DFT results

formula & space group & measured & theory & result \\
\hline
La8In2Sn & Immm & - & r2SCAN & enthalpy of formation -0.41 eV per atom \\
SrMoO4 & P21/c & SrMoO4 (I41/a): longitudinal speed of sound = 5.079 km/s (Hill average from single-crystal elastic constants, ultrasonic pulse), transverse speed of sound = 2.83 km/s (298 K, Hill average from single-crystal elastic constants, ultrasonic pulse); SrMoO4 (scheelite, I41/a): Debye temperature = 252 K (from elastic constants) & r2SCAN & bulk-to-shear modulus ratio 2.26; compressional wave velocity 4.45 km s⁻¹; shear-wave speed cs 2.35 km s⁻¹; average elastic wave velocity vm 2.63 km s⁻¹; Debye temp. 313 K; minimum phonon thermal conductivity 0.82 W/(m·K) \\
CsIn2WF8 & P-1 & - & r²SCAN+U & magnetic moment per atom 0.00 μB per atom \\
CdTe & I4/m & - & r²SCAN with spin–orbit coupling & spin-splitting energy ΔE (VB) 0.00 meV; spin-splitting parameter α of the valence band 0.00 eV Å; spin splitting of the conduction band 0.00 meV; spin-splitting parameter α of the conduction band 0.00 eV Å \\